DFT results

Calculations on gaseous ZnEt(OSiMe3)⁺ (doublet, cation of: ethyl(trimethylsiloxo)zinc) with ωB97X-D3(BJ) yield a distance from central Zn to ligand C of 1.928 Å, a r(Zn-O) of 1.825 Å and an angle between the Zn–C and Zn–O bonds of 179 °.
Calculations on gaseous ZnMe2(NHMe2) (name: (dimethylamine)dimethylzinc) with ωB97X-D3(BJ) yield a distance from central Zn to ligand C of 1.972 Å, a r(Zn-N) of 2.292 Å, a ∠C–Zn–C of 160 °, a minimum bond angle θ(C–Zn–N) of 99 ° and a widest C–Zn–N angle of 101 °.
With PBE0-D3(BJ), we obtain for gaseous ZnMe2(NH2Me) a Zn-C bond length (central atom to ligand) of 1.953 Å, a Zn-N bond length (central atom to ligand) of 2.346 Å, an IAO net atomic charge on the central zinc atom of 1.23 e and a net Bader charge on the Zn center of 0.86 e.
Calculations on gaseous ZnMe(hmds)⁺ (doublet, cation of: (bis(trimethylsilyl)amido)(methyl)zinc) with ωB97X-D3(BJ) yield a distance from central Zn to ligand C of 1.915 Å, a r(Zn-N) of 1.918 Å and an angle between the Zn–C and Zn–N bonds of 180 °.
Calculations on gaseous ZnEt(OiPr)⁺ (doublet, cation of: ethyl(isopropoxo)zinc) with ωB97X-D3(BJ) yield a distance from central Zn to ligand C of 1.930 Å, a r(Zn-O) of 1.942 Å and an angle between the Zn–C and Zn–O bonds of 180 °.
With ωB97X-D3(BJ), we obtain for gaseous ZnEt(NEt2)⁻ (doublet, anion of: (diethylamido)(ethyl)zinc) (remark: the ion is at best metastable) a distance from central Zn to ligand C of 2.044 Å, a r(Zn-N) of 1.950 Å and an angle between the Zn–C and Zn–N bonds of 118 °.
Calculations on gaseous ZnMe(OMe) (name: methoxo(methyl)zinc) with ωB97X-D3(BJ) yield a distance from central Zn to ligand C of 1.922 Å, a r(Zn-O) of 1.777 Å and an angle between the Zn–C and Zn–O bonds of 176 °.
Calculations on the transition state of the gas-phase ligand exchange Zn(CH3)2 + Zn(C2H5)2 → Zn(C2H5)(CH3) + Zn(C2H5)(CH3) (reaction path with 2S+1 = 1) with ωB97X-D3(BJ) yield a Zn-C distance (shorter breaking bond) of 2.15 Å, a Zn-C Mayer bond order (shorter breaking bond) of 0.58, a Zn-C distance (longer breaking bond) of 2.16 Å, a Zn-C Mayer bond order (longer breaking bond) of 0.56, a Zn-C distance (shorter forming bond) of 2.22 Å and a Zn-C Mayer bond order (shorter forming bond) of 0.48.